According to DFT (PBEsol), BeHg2ZnTe4 in R3m has a lowest optical-branch frequency at the BZ center (negative for an imaginary mode) of 17.98 cm⁻¹.